Computed values

Nb2Se5 [#139] by SevenNet-0 (machine-learned potential) => elastic constant C44 7.36 GPa, Poisson's ratio (Hill average) 0.365, longitudinal speed of sound in a polycrystal 4.547 km/s, transverse speed of sound in a polycrystal 2.098 km/s, elastic Debye temperature 204.2 K
2H-GaSb, -1% biaxial strain parallel to (0001) by PET-OMAD-S+D3(BJ) (machine-learned potential) => volume 27.0 Å³ per atom
SrO [#129] by DFT (PBEsol) => mean electron mass 0.37 electron masses [expt.: SrO (Fm-3m): electron mass = 0.77 m_e (polaron, Hall mobility)]
B4C2Sn [#160] by DFT-LDA (remark: doubtful: it includes the strain energy of another functional's geometry) => energy of formation 0.79 eV per atom
3C-AlN by PBE+D3 => calculated band gap 3.31 eV [expt.: band gap = 5.34 eV (zincblende)]
SrCdSn2O6 [R3] by DFT (PBEsol) => mean electron mass 0.24 electron masses
ZrTi3V2N6 [#25], +0.8% biaxial strain parallel to (001) by DFT (PBEsol) => volume 9.6 Å³ per atom
Li2ZrF6 [P-31m], +1% biaxial strain in the (0001) plane by SCAN (remark: doubtful) => mean electron mass 4.51 electron masses
4H-Ag [#194], uniaxial ε_[1-100] = +1.5%, ε⊥ = 0 by DFT (PBEsol) (remark: without LO-TO splitting) => top optical phonon 175 cm⁻¹
Li8GeO6 [#185] by DFT-LDA => shear modulus (Hill average) 57.88 GPa, Young's modulus (Hill average) 142.3 GPa, elastic constant C11 160.3 GPa, elastic constant C12 53.18 GPa, elastic constant C13 50.87 GPa
LiBiZr2O6 [#123], constrained to the LiBiGe2O6 lattice by DFT-LDA => calculated smallest direct gap 2.533 eV
Cs2Ag4Cl4IBr [#6], ε_[001] = -0.8%, uniaxial by DFT (PBEsol) => longest distance from Ag to its first shell of neighbours 2.908 Å, mean transverse strain 0.222 %
YAl2N3 [C2/c] by HSEsol => calculated band gap 2.60 eV
Ge5SnN8 [#82] by rev-vdW-DF2 => mean electron mass 0.17 electron masses
BaLaMn2Sb4 [#107] by DFT (PBE) => density of states within about 0.2 eV of the Fermi level 0.561 states/eV per atom, largest spin moment on one atom 3.631 μB
ScZnAlO4 [#160], -1% biaxial strain parallel to (0001) by DFT (PBEsol) => calculated band gap 3.19 eV